[PBE+U] tetragonal BiMn2NaO4 in P4/nmm, #129: E_f = -1.7 eV atom⁻¹
[PET-MAD-S 1.6 (machine-learned potential)] rhombohedral Pb3SnSi in R3m, #160: E_f = 0.3 eV atom⁻¹
[MS2] orthorhombic AuAgTe in Cmcm, #63 (remark: doubtful: it includes the strain energy of another functional's geometry): E_f = 0.1 eV atom⁻¹
[PBE+D3(BJ)] InGa3Te2Se2 in P3m1: E_f = -0.4 eV atom⁻¹